Within r2SCAN, SiC (silicon carbide) [P63mc] (4H structure) is found to have a Bader charge of C (on the site beside 4 Si) of -2.77 e. Within optB88-vdW on rev-vdW-DF2 geometries, an ordered monolayer of the amine C10H6F17N (R-NH2 → RNH2*, R = 1H,1H,2H,2H-perfluorodecyl) on adsorbate-free TiN(100) (areal density 3.74 nm⁻², 2-molecule supercell) (remark: not checked against measurements) is found to have a reaction energy per molecule (from the uncoated surface and the gas, negative if favourable) of -2.04 eV. Manganese diffusing interstitially in monoclinic zirconium dioxide [P21/c] (path: the lowest for long-range travel along one line, charge +2) was studied in HSE06 (remark: a change of spin could lower the barrier; a rival form or path lies close; the supercell may bias an open shell's anisotropy; not checked against measurements), where its lowest principal value of the saddle's elastic dipole less the ground state's orientation average (positive if it expands the crystal) equals 3.4 eV, its middle principal value of the saddle's elastic dipole less the ground state's orientation average (positive if it expands the crystal) equals 6.5 eV and its highest principal value of the saddle's elastic dipole less the ground state's orientation average (positive if it expands the crystal) equals 11.9 eV. Within r2SCAN molecular dynamics, one impact of a neutral 50 eV Ar atom on hydroxylated monoclinic HfO2 (-111) with terminal and bridging OH densities of 2.3 and 2.3 nm⁻², after substitution of F for OH at 4.6 nm⁻² (at normal incidence onto a 0 K slab, aimed 0.1 Å from the highest Hf, flight line 1.88 Å from F (height 0.6 Å above the top) and 0.10 Å from Hf (depth 0.4 Å below the top)) (remark: not checked against measurements; the pseudopotentials make the closest collision's repulsion too high; one trajectory, not a mean) is found to have a number of the slab's bonds left broken (between the atoms that remain, after relaxing) of 2 and a number of new bonds in the slab (between the atoms that remain, after relaxing) of 0.00. Within TASK on r2SCAN geometries, the P-4m2 phase of GaAlAs2 with magnesium substituted for 3.12% of its gallium atoms (3.4×10²⁰ dopants per cm³) (periodically doped ordered alloy, neutral impurities, r2SCAN cell parameters from before doping, excluding SOC) (remark: the same calculation in HSE06 missed its lab check) is found to have an optical effective mass (undoped host with as many holes in rigid bands) of 0.464 m_e and a unscreened plasma energy (undoped host with as many holes in rigid bands) of 1.01 eV. Within r2SCAN, an O atom (neighbours Ga at 1.86 Å (which has 3 O), Zn at 1.93 Å (5 O), Zn at 1.99 Å (4 O); 3.92 Å from the defect) at an O vacancy holding one H (charge 0; as H on metal; the missing O was bonded to 2 Ga and 2 Zn; nearest metals Ga at 1.8 Å, Ga at 2.1 Å, Zn at 2.5 Å, Zn at 2.9 Å and Zn at 2.9 Å) in amorphous In-Ga-Zn oxide (In:Ga:Zn = 1:3:6) (remark: not checked against measurements; a learned potential made the glass; this form is never the stable one in HSE06) is found to have an isotropic ¹⁷O hyperfine coupling of -65.4 MHz, a principal ¹⁷O hyperfine value (smallest in size) of -50.6 MHz, a principal ¹⁷O hyperfine value (middle in size) of -50.9 MHz and a principal ¹⁷O hyperfine value (largest in size) of -94.7 MHz. Within rev-vdW-DF2//r2SCAN+rVV10, the ligand transfer Cl* + Zn(C2H5)2 → C2H5* + ZnCl(C2H5), which hands C2H5 to a top Ga atom (originally bonded to 3 N and 2 Cl) on GaN(0001) with 0.75 ML Cl (relative to top-layer Ga) (1.05 nm² surface cell) (remark: r2SCAN+rVV10 missed its lab check on barriers; the polar slab has an unscreened field) is found to have an activation barrier (from the start of the path) of 0.96 eV, a transition-state energy (relative to the separated reactants) of 0.56 eV, a reverse barrier (from the adsorbed products) of 0.97 eV and an overall barrier (largest rise from any state to a later one, desorption included) of 0.96 eV. Within PBEsol on HSE06 geometries, a pair made of a substitutional silicon impurity at the aluminum site and a substitutional beryllium impurity at the aluminum site in wurtzite aluminum nitride [P63mc] (charge +1, spin 1/2, about Cs symmetry, nucleus: N with 3 Al at 1.89 Å, with the most spin) is found to have an isotropic ¹⁴N hyperfine coupling a of 14.9 MHz, an axial ¹⁴N hyperfine coupling b (A∥ = a + 2b) of 27.8 MHz, a quadrupole coupling eQVzz/h of ¹⁴N of 4.60 MHz and a net spin on the atom (in its Voronoi cell) of 0.607 electrons.